{"compound": "Cs2H17", "space_group": "Pmm2", "method": "r2SCAN meta-GGA", "ρ [g/cm³]": 1.10, "energy relative to the most stable decomposition products [meV/atom]": 6, "cohesive energy per atom [eV per atom]": 2.21}
{"compound": "Cs₄O₁₂RaU₃", "space_group": "Cm, #8", "system": "without spin polarization", "method": "r2SCAN+rVV10", "ρ [g/cm³]": 6.73, "cohesive energy per atom [eV per atom]": 5.84}
{"compound": "LiCuSc2S4", "space_group": "P2/m", "method": "r2SCAN meta-GGA", "ρ [g/cm³]": 3.47, "energy relative to the most stable decomposition products [meV/atom]": 69, "cohesive energy per atom [eV per atom]": 4.86}
{"compound": "MnO₄V", "space_group": "I4₁md, #109", "method": "r2SCAN+rVV10", "ρ [g/cm³]": 4.97, "energy relative to the most stable decomposition products [meV/atom]": 3, "cohesive energy per atom [eV per atom]": 5.69, "density of states at the Fermi level [per eV per atom]": 0.01}
{"compound": "TlSr2YCu2O7", "space_group": "P4/mmm", "method": "r2SCAN meta-GGA", "ρ [g/cm³]": 6.82, "energy relative to the most stable decomposition products [meV/atom]": -4, "cohesive energy per atom [eV per atom]": 4.99}
{"compound": "B₂CeOs", "space_group": "Pnma, #62", "method": "r2SCAN meta-GGA", "ρ [g/cm³]": 11.37, "cohesive energy per atom [eV per atom]": 6.69, "density of states at the Fermi level [per eV per atom]": 0.063}
{"compound": "B₂CrMo₂", "space_group": "P4/mbm, #127", "method": "r2SCAN meta-GGA", "ρ [g/cm³]": 8.37, "energy relative to the most stable decomposition products [meV/atom]": -6, "cohesive energy per atom [eV per atom]": 5.85, "density of states at the Fermi level [per eV per atom]": 0.51}
{"compound": "cesium potassium antimonide", "space_group": "Fm3̄m, #225", "method": "r2SCAN meta-GGA", "ρ [g/cm³]": 3.43, "energy relative to the most stable decomposition products [meV/atom]": -14, "cohesive energy per atom [eV per atom]": 1.80}
{"compound": "anatase titanium dioxide", "experiment": "density 3.84 g/cm³ (anatase, theoretical density), cohesive energy 6.5625 eV per atom (anatase, 0 K)", "method": "r2SCAN meta-GGA", "ρ [g/cm³]": 3.88, "cohesive energy per atom [eV per atom]": 6.78}
{"compound": "LuGeSi", "space_group": "I41/amd", "method": "DFT (PBE)", "ρ [g/cm³]": 7.85, "energy relative to the most stable decomposition products [meV/atom]": 20, "cohesive energy per atom [eV per atom]": 4.68, "density of states at the Fermi level [per eV per atom]": 0.39}
{"compound": "CaNi₂Sn₂", "space_group": "P2₁/m, #11", "method": "DFT (PBE)", "ρ [g/cm³]": 6.48, "energy relative to the most stable decomposition products [meV/atom]": 8, "cohesive energy per atom [eV per atom]": 3.95, "density of states at the Fermi level [per eV per atom]": 0.57}
{"compound": "Co₂I₂O₅Sr₃", "space_group": "C2/m, #12", "method": "r2SCAN meta-GGA", "ρ [g/cm³]": 5.25, "energy relative to the most stable decomposition products [meV/atom]": 76, "cohesive energy per atom [eV per atom]": 4.66}